Simulation summary

AlB2-type YB2, La in dilute solid solution / DFT-r2SCAN / Y-site substitutional solution enthalpy of La: 1.71 eV / solution energy of La on the Y site at saturation: 1.71 eV / change in supercell volume on replacing one yttrium atom with lanthanum: 6.7 Å^3 / La–vacancy binding energy for La on the Y site: 0.55 eV